With DFT (r2SCAN), we obtain for orthorhombic LuW5B4 (Pmmm, #47) (NM calculation) a volume per atom of 12.0 Å³/atom.
Calculations on hexagonal Ca5Ir3O12 (P-62m, #189) with DFT-PBE yield a net spin moment of 0.00 Bohr magnetons per atom.
With r2SCAN+U, we obtain for monoclinic Li5V3O8 (P2/m, #10) a volume per atom of 8.6 Å³/atom.
With DFT-PBE, we obtain for rhombohedral CuFeF6 (R-3, #148) a volume per atom of 13.6 Å³/atom.
With DFT-PBE, we obtain for orthorhombic SmBS3 (Pna2_1, #33) a formation energy per atom of -1.24 eV/atom.
With DFT (r2SCAN), we obtain for Zr2TiNb6Cu (R-3m) a maximum local magnetic moment of 0.77 μB, a magnetic polarization J of 0.00 T, a magnitude of the spin polarization at the Fermi level of 0.0 % and an E(lowest non-FM order) − E(FM) of -14 meV per magnetic atom.
Calculations on Ba4Sb2S9 (I-4) with r2SCAN+rVV10 yield a net spin moment of 0.00 Bohr magnetons per atom.
With DFT-PBE, we obtain for trigonal selenium (P3_121, #152) a net spin moment of 0.00 Bohr magnetons per atom.
Calculations on triclinic Co3Fe2F15 (P1, #1) with r2SCAN+U yield a volume per atom of 13.9 Å³/atom.
Calculations on Cu2MnFeS4 (P-421m) with DFT (r2SCAN) yield a maximum local magnetic moment of 4.02 μB, a magnetic polarization J of 0.08 T, a magnitude of the spin polarization at the Fermi level of 56 % and an E(lowest non-FM order) − E(FM) of -155 meV per magnetic atom.
With DFT (r2SCAN), we obtain for cubic MgPd2Ga (Fm-3m, #225) a volumetric mass density of 8.56 g/cm3, a formation energy with respect to competing phases of -13 meV atom⁻¹ and a total DOS at the Fermi energy of 0.37 per eV per atom.
With r2SCAN+rVV10, we obtain for cubic rubidium hexafluorotitanate (Fm-3m, #225) a volume per atom of 16.8 Å³/atom.
Calculations on Zn3PtS4 (Pm-3m) with DFT (r2SCAN) yield a bulk modulus of 114 GPa.
Calculations on hexagonal Li2RhSi3 (P6_3/mmc, #194) with DFT-PBE yield a net spin moment of 0.00 Bohr magnetons per atom.
Calculations on Gd2Y3P4 (C2/m) with DFT-PBE yield a volumetric mass density of 5.19 g/cm3, a formation energy with respect to competing phases of 0 meV atom⁻¹, a crystal binding energy relative to isolated atoms of 5.23 eV/atom and a total DOS at the Fermi energy of 0.37 per eV per atom.
Calculations on trigonal Lu4O5S (P-3m1, #164) with hybrid DFT (HSE06) yield a calculated min. direct gap of 4.34 eV.